Simulation summary

| formula | space group | system | method | remark | result |
|---|---|---|---|---|---|
| (0001) surface of LaF3 | - | ligand transfer F* + Al(CH3)3 → CH3* + AlF(CH3)2, which hands CH3 to a top La atom (originally bonded to 9 F; already with 2 CH3 in place of as many F), lateral cell area of 1.33 nm² | rev-vdW-DF2//r2SCAN+rVV10 | not checked against measurements; the ligand ends on another atom | E_rxn, isolated reactants to isolated products 0.83 eV; desorption energy of the volatile product 0.89 eV |
| Ti substituting for Ru at the RuAl(110)/N-terminated TiN(111) coincidence interface | - | 1 solute per 1.64 nm², 13:21 surface unit cell match, twist angle 11.3°, TiN strain 1.7% and -1.2% | r²SCAN | not checked against measurements; an idealized interface, with no sites tried inside the TiN; the host has moments that may be an artifact | segregation energy at the TiN fracture surface relative to substitutional solute in bulk RuAl (negative if favourable) -3.39 eV |
| a-HfO2 (6.7 F/nm²) | - | Hf atom (bonded to 4 Cl, and to 2 F of the surface) of intact adsorbed HfCl4, adsorbate coverage of 0.84 per nm² | r2SCAN ΔSCF on r2SCAN+rVV10 geometries | not checked against measurements; one small patch, and a learned potential made the glass; the surface is metastable, as it has a lower form; a bond of the surface opens; less sure for a transition metal in a compound | ΔBE(Hf 4f7/2) vs. gas-phase HfCl4 (reference Hf bonded to 4 Cl) -1.38 eV; Hf 4f7/2 initial-state shift vs. Hf bound to 4 Cl in HfCl4(g) -0.41 eV; Hf 4f7/2 BE shift due to final-state effects, referenced to Hf with 4 bonded Cl neighbors in HfCl4 vapor -0.97 eV |
| AlN(0001), with NH2 on three in four of the top Al atoms and NH3 on the rest, after adsorbing 2.0 HF per nm² | - | 1.00 nm² cell | r2SCAN+rVV10 | the polar slab has an unscreened field | Q_Bader (mean) of added H bound to 1 N 0.40 e; mean length of the H-N bonds formed by added H with N coordination number 1 1.018 Å |
| the reaction CH3CH2I* → CH3CHI* + H* on Rh(111) precovered with 2.5 Me-amd per nm² | - | 1.57 nm² cell, Me-amd: N,N'-dimethylacetamidinate | r2SCAN+rVV10//rev-vdW-DF2 | the same calculation in rev-vdW-DF2 missed its lab check on clean surfaces' barriers; the barrier may be too high, as the path starts above the reactants' lowest state; the slab's lower magnetic state isn't used; the clean surface's cell may differ in width; the clean surface's value is doubtful | change in transition-state energy from the clean surface, with both energies relative to the gas 1.06 eV |
| cassiterite (SnO2) | - | pair made of nitrogen on the oxygen site and aluminum on the tin site, charge -1, spin 1/2, about C2v symmetry, nucleus: Sn with 5 O at 2.07 to 2.09 Å and 1 N at 2.11 Å, 2.11 Å from the atom with the most spin, mean of 2 alike | HSE06 | the isotropic part lacks core polarization | isotropic ¹¹⁹Sn hyperfine coupling constant A_iso 473 MHz; anisotropic ¹¹⁹Sn hyperfine coupling constant b (A∥ = a + 2b) 11.5 MHz |
| hydroxylated (0001) surface of hexagonal La2O3 with 10.0 OH groups per square nanometer | - | band of the O-H stretch of OH bonded to three La (3 modes per cell) at the reacting site after the step O-H* + MoO2Cl2 → O-MoO2Cl* + HCl, lateral cell size 1.2 nm² | r2SCAN+rVV10 | such values missed their lab check in r2SCAN+rVV10; one of several forms of this termination; the product may have lower forms | harmonic freq. (intensity-weighted avg.) 3784 cm⁻¹; anharmonic frequency (Morse estimate) 3596 cm⁻¹; harmonic frequency ω of the deuterated analog (D for H) 2754 cm⁻¹ |
| Al2Cu | I4/mcm, #140 | substrate-free layer, 4.8 nm thick, parallel to the (110) plane, [001] transport at 300 K, 45-atomic-layer slab with two Al-terminated surfaces, each cleaved 1.35 Å above the underlying Al layer | r²SCAN | not checked against measurements | Sharvin conductance per unit width with E_F shifted by -0.2 eV 49.8 G₀/nm; Sharvin conductance per unit width with E_F shifted by -0.1 eV 51.5 G₀/nm; Sharvin conductance per unit width with E_F shifted by +0.1 eV 53.2 G₀/nm; Sharvin conductance per unit width with E_F shifted by +0.2 eV 52.6 G₀/nm |
| amorphous In-Ga-O with In:Ga = 1:1 | - | In atom (neighbours O at 2.06, 2.10 and 2.10 Å; H at 1.68 Å; nearest metal Ga at 3.39 Å; 1.68 Å from the defect) at interstitial H (charge -1; as H on metal; nearest metals In at 1.7 Å, Ga at 2.7 Å, In at 2.8 Å, Ga at 2.8 Å and Ga at 3.4 Å) | HSE06 ΔSCF on r2SCAN geometries | not checked against measurements; a learned potential made the glass; usually not the lowest form at this charge; without the cell's charged background, about 0.2 eV higher per unit of positive charge | ΔE_B(In 3d) with respect to the pristine-film In average 0.34 eV |
| TiSi2 | Cmcm, #63 | migration of the palladium interstitial, cell edges ordered a < c < b | RPBE on r2SCAN geometries | not checked against measurements | migration barrier within the (010) plane 2.36 eV; upper bound on the migration barrier for three-dimensional diffusion 3.19 eV; solution energy at the highest saddle point, relative to bulk Pd 3.85 eV |
| β-Ga2O3 | C2/m | S on O's site next to S on O's site, charge +1, spin 1/2, on the O site with 3 Ga at a mean 1.91 Å and the O site with 3 Ga at a mean 1.91 Å, about Ci symmetry, nucleus: O with 4 Ga at 1.87 to 2.12 Å, 2.88 Å from the atom with the most spin, mean of 2 alike | HSE06 | this charge is never the stable one | atomic p spin population ρ_p (PAW sphere) 0.012 electrons |
| β-Si3N4(0001) (NH2: 6.0 nm⁻², NH: 6.0 nm⁻²) | - | band of the twist of NH2 bonded to Hf and Si (mixed with the rock of NH2 bonded to Hf and Si; the lower in wavenumber of 2 such; one mode per cell) at the reacting site before the step N-HfCl(NH2)2* + NH3 → N-Hf(NH2)3* + HCl (earlier: HfCl4 binds at N-H and loses Cl as HCl, then NH3 replaces the grafted group's Cl with NH2, releasing HCl (twice)), lateral cell size 1.5 nm² | PBEsol | not checked against measurements; rough, from few k-points | sum of the two in-plane components of the infrared intensity per cell 88 km/mol |
| the aqueous cleavage of the Si-O bond of Si(NH2)(OH)2-OSiH3 (a cluster model of silicon oxynitride) by H3PO4 with H3O⁺ | - | 3 further explicit waters, etchant at 1 mol/L, its parts already together, an alternative to the lowest path found, associative path | ωB97M-V/SMD//B3LYP-D4 | this method missed its lab check | activation free energy at 25 °C (largest rise from the reactants or any earlier minimum) 56.5 kJ/mol |
| amorphous In-Zn-O with In:Zn = 1:3 | - | In atom (bonded to 6 O; 3.90 Å from the defect) at interstitial H (charge -1; as H on metal; nearest metals Zn at 1.7 Å, In at 1.9 Å, Zn at 2.2 Å, In at 2.5 Å and Zn at 2.9 Å) | HSE06 on r2SCAN geometries | such values missed their lab check, which had only other elements; a learned potential made the glass; usually not the lowest form at this charge | QCC C_Q for In-115 -224 MHz |
| ligand-exchange reaction (cod)PtH(CH3) + BH3 → (cod)PtH2 + BH2CH3 in the gas phase | - | cod: 1,5-cyclooctadiene | transition-state theory with Eckart tunneling on ωB97M-V//ωB97X-D3(BJ) | not checked against measurements; overstated, as the saddle lies below the reactants | log10 of the reaction efficiency k/k_coll at 100 °C in the high-pressure limit -2.6; log10 of the reaction efficiency k/k_coll at 200 °C in the high-pressure limit -3.1; log10 of the reaction efficiency k/k_coll at 300 °C in the high-pressure limit -3.4; log10 of the reaction efficiency k/k_coll at 400 °C in the high-pressure limit -3.6 |
| isolated slab with 8 metal-atom layers built from bulk ferroelectric Pca21 Hf0.5Zr0.5O2 in the (011) orientation | - | spontaneous polarization along c, Hf and Zr on alternating atomic planes, 2:1 F-for-O exchange, 3 O replaced per 37 Å² of each surface | r2SCAN+rVV10 | not checked against measurements | fraction of the bulk polar displacement present at the slab centre, along the bulk polar direction 61 %; magnitude of the in-plane cation–anion polar displacement at the film center 0.159 Å; polar displacement of cations relative to anions at the film center, toward the positive surface 0.089 Å |
| Hf | P63/mmc, #194 | substitutional Mo solute on the Hf site at the (0001) deformation fault (I2) | PBEsol on r2SCAN geometries | not checked against measurements; a lower structure may be missing | segregation energy at the site closest to the fault plane (negative = bound) -0.139 eV |
| a single Au adatom on bare wurtzite ZnO(10-10) | - | - | r2SCAN+rVV10 | this method missed its lab check on barriers | E_d (hopping, easiest direction) 0.272 eV; hopping diffusion barrier along the second easiest direction 0.588 eV |
| elementary step SiH3SiH(ad) → SiH3(ad) + SiH(ad) on HfSi(210) terminated by Si atoms (axis order b < c < a) | - | - | r2SCAN+rVV10//rev-vdW-DF2 | not checked against measurements; an adsorbate has partly split | reaction energy with each species adsorbed separately 0.15 eV |
| the 180° domain wall on (010) in polar orthorhombic (Pca21) ZrO2 | - | with the tetragonal pattern reversed and the polar layers in register, which is locally Pbca, strained across the polar axis by 0% along a and -3% along b | HSE06 on r2SCAN+rVV10 geometries | not checked against measurements | calculated bandgap (of a single domain, on the supercell's k-mesh) 5.5 eV; calculated bandgap (with the walls, on the supercell's k-mesh) 5.4 eV |
| diamond (C) | - | antimony–vacancy pair, at the global minimum of its migration energy profile | r²SCAN | depends on the cell's size; this method missed its lab check | lowest principal value of the force dipole tensor at defect charge q = -1, Fermi level at the top of the valence band (positive when it dilates the crystal) -3.2 eV; intermediate principal value of the elastic dipole tensor (positive = expansive) for charge state -1, Fermi level at the VBM 47.8 eV; P_1 in the -1 charge state for E_F = E_v (elastic dipole principal values ordered P_1 ≥ P_2 ≥ P_3, positive for dilatation of the crystal) 47.8 eV |
| shorted capacitor of monoclinic (P21/c) HfO2 (001) between RuAl(110) electrodes | - | 8 cation planes thick, clamped to the polar phase's lattice, twofold axis a along the polar phase's long axis, CsCl-type RuAl strained to fit the film, abrupt single-domain model | LDA on r2SCAN+rVV10 geometries | not checked against measurements | out-of-plane E-field magnitude inside the film 0.3 MV/cm |
| Si(001)-2×1 with all other surface sites capped by H | - | band of the rock of SiH3 bonded to Si (2 modes per cell) at the reacting site after the step SiH3CH3(g) → SiH3* + CH3* (at the two atoms of one dimer (bare Si and bare Si)), lateral cell size 2.4 nm² | r2SCAN+rVV10 | the product may have lower forms | harmonic freq. (intensity-weighted avg.) 517 cm⁻¹; harmonic frequency ω of the deuterated analog (D for H) 417 cm⁻¹ |
| amorphous In-Zn oxide (In:Zn = 1:5) | - | Zn atom (bonded to 4 O; 2.69 Å from the defect) at an O vacancy holding two H (charge 0; as two H on metals; the missing O was bonded to 2 In and 2 Zn; nearest metals Zn at 1.9 Å, In at 2.2 Å, In at 2.5 Å, Zn at 2.7 Å and Zn at 3.6 Å) | HSE06 on r2SCAN geometries | such values missed their lab check; a learned potential made the glass; the sign means little, as η is near 1 | ⁶⁷Zn quadrupole coupling constant (C_Q) -26.7 MHz |
| α-quartz SiO2 | P3221 | interstitial B, net spin 0 μB at charge -1 and 1 μB at charge -2, in a metastable form at charge -2 | HSE06 | such energies were too low in their lab check | vertical defect-to-conduction-band transition energy, initial charge -2 1.58 eV; vertical emission energy for radiative capture of a hole by the defect in charge state -2 6.24 eV |
| SiH2I–I bond-breaking step SiH2I2* → SiH2I* + I* on Si-terminated TaSi2(10-12) with 7.9 CH3O nm⁻² preadsorbed | - | simulation cell of 1.53 nm² in the surface plane | RPBE//rev-vdW-DF2 | the layer has a lower arrangement that the search missed; the surface itself rearranges; counts from the reactant's rearranged layer; the top may be too high, as its layer is in a higher form than the reactant's; the search may have missed a lower arrangement of the layer; may include a further rebuilding of the surface; the barrier may be far too high, as the top wasn't joined to the reactant; no saddle, as the path falls straight to the products; further bonds break past the saddle | top of the proposed energy profile, with the gas-phase reactant as the zero of energy 2.84 eV |
| gas-phase insertion MoCp2Cl2 + SiH2 → Mo(SiH2Cl)Cp2Cl | - | - | PW6B95-D3(BJ)//ωB97X-D3(BJ) | the same calculation in ωB97M-V missed its lab check on transition metals' reaction enthalpies | 298 K reaction enthalpy -339.9 kJ/mol |
| alpha-quartz GeO2 | - | pair made of phosphorus on the germanium site and hafnium on the germanium site, charge +1, C1 symmetry, local vibrational mode: the 2nd highest of 9, mainly a stretch of O-P | r²SCAN | - | modal KE fraction (O neighbour, 1.53 Å from defect P) 0.52; KE(defect P)/KE(mode) 0.24; modal KE fraction (O neighbour, 1.52 Å from defect P) 0.15; angle between the c axis and the displacement of the defect P atom 82 degrees |
| SrZrO3 perovskite with 2 H_i and 1 V_Sr per 8 f.u. | - | lowest-energy configuration found, zero stress, space group Pm, pseudocubic axes a ≤ b ≤ c, single-domain response at 0 K and constant strain | PBEsol | the same calculation in r2SCAN+rVV10 missed its lab check; the cell is polar, so this may be a frozen ferroelectric's response | orientationally averaged static dielectric constant 33.9; static dielectric constant ε_0 in the a direction 34.9; static relative permittivity along the b axis 35.1; c-axis static κ 31.7 |
| 2H-phase MoSe2 (P63/mmc) with 4.17% Ru-for-Mo substitution (dopant concentration 6.7×10²⁰ cm⁻³) | - | 3D bulk layered phase, charge-neutral ordered dopants, undoped r2SCAN+rVV10 cell, mm2 dopant site, no spin-orbit | LAK on r2SCAN+rVV10 geometries | not checked against measurements; another form is close in energy, and other methods may prefer it; one dopant per cell can't show mixed charge states | number of free charge carriers in the host bands per impurity atom 0.00 |
| Y/Ta co-doped orthorhombic Pbcn HfO2 with 6.25% Y and 6.25% Ta on the cation sites | - | Hf28Y2Ta2O64 SQS supercell, one configuration, matched to the polar phase's (001) plane at -2% biaxial strain, own lowest-energy orientation | r²SCAN | not checked against measurements | energy above the polar Pca2_1 film -18.0 meV per formula unit |
| elementary step CH3OH(ad) → CH3O(ad) + H(ad) on acac-modified Ru(0001) (ligand density 2.5 nm⁻²) | - | 1.59 nm² cell, acac: acetylacetonate | rev-vdW-DF2 | not checked against measurements | reaction energy with each species adsorbed separately -0.46 eV |